PbFCl-type ZrOS(100) surface, thickness t = 9.0 Å by r²SCAN+D3(BJ) => E_vac − E_CBM 4.22 eV